Relaxed structures from a DFT study of Ir(hfac)(CO)2 adsorbed on Ir(211) precovered with 7.7 O per nm²

They can include metastable forms and reference structures, such as a clean host or a free molecule. Learned potentials proposed many of the starting structures, and made any amorphous part.

A slab (C7F6HIr121O18), relaxed in rev-vdW-DF2 with the first 60 atoms held:
153
Lattice="13.643 0 0 -2.7286 13.3674 0 0 0 30" pbc="T T F"
Ir 6.822 0 6
Ir -0.273 1.337 6
Ir 6.276 2.674 6
Ir -0.819 4.01 6
Ir 5.73 5.347 6
Ir -1.364 6.684 6
Ir 5.184 8.02 6
Ir -1.91 9.357 6
Ir 4.639 10.694 6
Ir -2.456 12.031 6
Ir 2.183 0.446 6.788
Ir 8.732 1.782 6.788
Ir 1.637 3.119 6.788
Ir 8.186 4.456 6.788
Ir 1.091 5.792 6.788
Ir 7.64 7.129 6.788
Ir 0.546 8.466 6.788
Ir 7.094 9.803 6.788
Ir 0 11.139 6.788
Ir 6.549 12.476 6.788
Ir 11.187 0.891 7.575
Ir 4.093 2.228 7.575
Ir 10.642 3.565 7.575
Ir 3.547 4.901 7.575
Ir 10.096 6.238 7.575
Ir 3.002 7.575 7.575
Ir 9.55 8.912 7.575
Ir 2.456 10.248 7.575
Ir 9.004 11.585 7.575
Ir 1.91 12.922 7.575
Ir 0 0 8.363
Ir 6.549 1.337 8.363
Ir -0.546 2.674 8.363
Ir 6.003 4.01 8.363
Ir -1.091 5.347 8.363
Ir 5.457 6.684 8.363
Ir -1.637 8.02 8.363
Ir 4.912 9.357 8.363
Ir -2.183 10.694 8.363
Ir 4.366 12.031 8.363
Ir 9.004 0.446 9.151
Ir 1.91 1.782 9.151
Ir 8.459 3.119 9.151
Ir 1.364 4.456 9.151
Ir 7.913 5.792 9.151
Ir 0.819 7.129 9.151
Ir 7.367 8.466 9.151
Ir 0.273 9.803 9.151
Ir 6.822 11.139 9.151
Ir -0.273 12.476 9.151
Ir 4.366 0.891 9.938
Ir 10.914 2.228 9.938
Ir 3.82 3.565 9.938
Ir 10.369 4.901 9.938
Ir 3.274 6.238 9.938
Ir 9.823 7.575 9.938
Ir 2.729 8.912 9.938
Ir 9.277 10.248 9.938
Ir 2.183 11.585 9.938
Ir 8.732 12.922 9.938
Ir 13.346 1.325 10.71
Ir 6.254 2.669 10.697
Ir 12.794 4.012 10.712
Ir 5.702 5.35 10.715
Ir 12.254 6.672 10.718
Ir 5.159 8.008 10.71
Ir 11.711 9.353 10.698
Ir 4.608 10.695 10.712
Ir 11.158 12.034 10.715
Ir 4.069 13.355 10.718
Ir 2.171 0.443 11.449
Ir 1.077 5.788 11.442
Ir 7.629 7.127 11.449
Ir 6.534 12.472 11.441
Ir 8.709 1.772 11.491
Ir 1.61 3.117 11.499
Ir 8.152 4.457 11.483
Ir 0.523 8.455 11.491
Ir 7.067 9.8 11.499
Ir -0.034 11.141 11.482
Ir 11.182 0.89 12.3
Ir 4.085 2.231 12.291
Ir 10.655 3.568 12.3
Ir 3.554 4.905 12.311
Ir 10.096 6.229 12.298
Ir 2.994 7.573 12.302
Ir 9.542 8.914 12.292
Ir 2.468 10.254 12.301
Ir 9.007 11.586 12.309
Ir 1.91 12.913 12.298
Ir 6.536 1.361 13.084
Ir 13.084 2.671 13.071
Ir 6.006 3.983 13.084
Ir 11.991 8.045 13.083
Ir 4.897 9.354 13.071
Ir 11.464 10.666 13.086
Ir 12.527 5.344 13.166
Ir 5.429 6.673 13.17
Ir 4.34 12.027 13.166
Ir 10.88 13.354 13.171
Ir 8.982 0.461 13.81
Ir 1.899 1.817 13.822
Ir 8.454 3.118 13.772
Ir 1.375 4.417 13.825
Ir 7.903 5.76 13.811
Ir 0.793 7.145 13.811
Ir 7.357 8.502 13.821
Ir 0.266 9.802 13.771
Ir 6.827 11.102 13.823
Ir -0.284 12.443 13.81
Ir 4.45 0.901 14.666
Ir 10.902 2.2 14.661
Ir 3.839 3.524 14.66
Ir 10.304 4.918 14.671
Ir 3.257 6.278 14.666
Ir 9.904 7.583 14.663
Ir 2.714 8.881 14.662
Ir 9.295 10.233 14.669
Ir 2.116 11.603 14.671
Ir 8.72 12.936 14.673
O 1.147 0.243 14.869
O 0.045 5.564 14.878
O 6.606 6.929 14.871
O 5.498 12.251 14.877
O 3.9 4.967 15.938
O 11.426 0.951 16.031
O 4.48 2.309 16.004
O 10.96 3.632 15.953
O 10.342 6.288 16.029
O 9.942 8.995 15.99
O 2.77 10.315 15.952
O 9.322 11.642 15.981
O 2.159 12.971 16.031
O 3.22 7.633 16.052
O 2.241 3.486 18.134
O 5.862 5.805 18.154
C 2.629 4.436 18.658
C 4.831 5.854 18.664
Ir 3.193 5.973 19.517
O 1.388 6.129 20.461
O 3.786 7.676 20.468
F 4.189 10.414 20.757
F -1.045 5.871 21.283
C 1.036 7.048 21.267
C 3.085 8.38 21.27
F -1.103 8.027 21.636
C 1.779 8.15 21.694
C -0.389 6.894 21.839
C 3.848 9.613 21.787
H 1.32 8.851 22.387
F 4.979 9.23 22.415
F 3.112 10.339 22.656
F -0.326 6.685 23.178
